Computed values

When ordered Cd<sub>0.2</sub>Hg<sub>0.8</sub>S<sub>0.4</sub>Se<sub>0.6</sub> (space group Imm2, no. 44) is calculated with r2SCAN meta-GGA (remark: without LO-TO splitting), the highest zone-center phonon frequency is 251 cm-1.